DFT results

With r²SCAN, we obtain for TiW2C2 in Immm (on the lattice of TiNb2C2) (remark: without LO-TO splitting) an ω_max(Γ) of 646 1/cm. With r²SCAN, we obtain for ZnLi2SiS4 in Pmn2_1 (remark: without LO-TO splitting) an ω_max(Γ) of 541 1/cm. With HSE, we obtain for Al2Zn2Y in I4/mmm (remark: without LO-TO splitting) an ω_max(Γ) of 292 1/cm. Calculations on MgCaTe2 in R-3m with HSE (remark: without LO-TO splitting) yield an ω_max(Γ) of 249 1/cm. Calculations on ordered Hf0.25Zr0.75N in Pm-3m with PET-OMat-S (machine-learned potential) (remark: without LO-TO splitting) yield an ω_max(Γ) of 474 1/cm. With HSE, we obtain for NiRuSc2 in P4/mmm (remark: without LO-TO splitting) an ω_max(Γ) of 325 1/cm. With GGA-PBEsol, we obtain for ordered ZnS0.4Se0.2Te0.4 in Cm (+2% biaxial strain in the (001) plane) (remark: without LO-TO splitting) an ω_max(Γ) of 303 1/cm. Calculations on Ga4GeAs2Se in I-42m (on the lattice of Ga4GeSb2Se) with r²SCAN (remark: without LO-TO splitting) yield an ω_max(Γ) of 251 1/cm. Calculations on Li4Se3S in P3m1 (+3.6% shear strain between [0001] and [11-20]) with GGA-PBEsol (remark: without LO-TO splitting) yield an ω_max(Γ) of 343 1/cm. With GGA-PBEsol, we obtain for VRh3 in Pm-3m (remark: without LO-TO splitting) an ω_max(Γ) of 234 1/cm. With PET-OMat-S+D3(BJ) (machine-learned potential), we obtain for InYS3 in Cmc2_1 (remark: without LO-TO splitting) an ω_max(Γ) of 348 1/cm. With GGA-PBEsol, we obtain for ZrMo2NbN4 in P4/mmm (remark: without LO-TO splitting) an ω_max(Γ) of 584 1/cm. With PET-OMAD-S (machine-learned potential), we obtain for Nb2SiC in P6_3/mmc (remark: without LO-TO splitting) an ω_max(Γ) of 612 1/cm. With r2SCAN+rVV10, we obtain for Au2Mo in C2/c (remark: without LO-TO splitting) an ω_max(Γ) of 198 1/cm. With rVV10, we obtain for Ag2TeBr6 in R-3 (remark: without LO-TO splitting) an ω_max(Γ) of 167 1/cm. Calculations on LaScO3 in R3c with GGA-PBEsol (remark: without LO-TO splitting) yield an ω_max(Γ) of 680 1/cm. Calculations on ordered Cd0.8Mg0.2Te in Imm2 with r²SCAN (remark: without LO-TO splitting) yield an ω_max(Γ) of 250 1/cm. Calculations on Ni4Mo in I4/m (+3% biaxial strain in the (001) plane) with r²SCAN (remark: without LO-TO splitting) yield an ω_max(Γ) of 253 1/cm. Calculations on Nb3Rh in Pm-3n (+1% uniaxial strain along [110]) with r²SCAN (remark: without LO-TO splitting) yield an ω_max(Γ) of 300 1/cm. With GGA-PBEsol, we obtain for YB in R-3m (remark: without LO-TO splitting) an ω_max(Γ) of 676 1/cm. With EAM (force field), we obtain for hcp Au in P63/mmc (+1% uniaxial strain along [11-20]) (remark: without LO-TO splitting) an ω_max(Γ) of 129 1/cm. Calculations on ordered Ba0.5Sr0.5Pb2As2 in P2/m with rVV10 (remark: without LO-TO splitting) yield an ω_max(Γ) of 168 1/cm. Calculations on BiSnInAu3 in R3 with r²SCAN (remark: without LO-TO splitting) yield an ω_max(Γ) of 147 1/cm. With PET-MAD-S 1.6 (machine-learned potential), we obtain for Sn2SiGe3 in P3m1 (remark: without LO-TO splitting) an ω_max(Γ) of 346 1/cm.